Within harmonic transition-state theory on r²SCAN+rVV10//rev-vdW-DF2, the reaction SiH3CH3* → SiH2CH3* + H* on Si-terminated IrSi(011) (axes b < a < c) precovered with 4.4 PF3 per nm² (1.57 nm² cell) (remark: the same calculation in rev-vdW-DF2 missed its lab check on clean surfaces' barriers; any barrier to entering the layer is left out) is found to have a log10 of the reactive sticking coefficient at 300 °C, neglecting site blocking by the layer of -2.5.